Computed values

compound; symmetry; functional; specific isochoric heat capacity cv at T = 298 K [kJ/(kg K)]
SbAsSe3; Pnma; r2SCAN+rVV10; 0.278
ordered Hf₀.₅Ti₀.₅O₂; P1, #1; r2SCAN; 0.386
K3 Mo1 O7 P1; C2/m, #12; r2SCAN; 0.627
CaMnOSe; Cmc21; r2SCAN; 0.467
pyroxene-type FeGeO₃; -; r2SCAN+U; 0.526